[optB88-vdW] ordered Ba3.5Ca0.5Cd (No. 1) (remark: doubtful: it includes the strain energy of another functional's geometry): formation energy referenced to the I4/m phases of Ca4Cd and Ba4Cd = 6.034 meV atom⁻¹